Simulation summary

| Formula | Case | Theory | Remark | E_seg relative to a substitutional site in bulk Rh (negative if bound) [eV] |
|---|---|---|---|---|
| Si at the Rh Σ11 (113) symmetric tilt GB with [1-10] tilt axis (fcc) | solute replacing Rh at 1.3 Å from the GB plane, coverage of 1 atom per 0.84 nm² | r2SCAN meta-GGA | this method missed its lab check | -0.30 |